Task: estimate the harmonic transition-state theory on r2SCAN+rVV10//rev-vdW-DF2 result for tmm ligand loss from Ru(tmm)(CO)* to give Ru(CO)* and tmm* on Ru(10-15) (tmm: trimethylenemethane) (remark: the same calculation in rev-vdW-DF2 missed its lab check on barriers).
Answer: log10 of the forward rate constant in s⁻¹ (200 °C) 5.3, log10 of the forward rate constant in s⁻¹ (300 °C) 6.8, log10 of the forward rate constant in s⁻¹ (400 °C) 7.8 and log10 of the backward rate constant in s⁻¹ (300 °C, per site at unit coverages) 6.6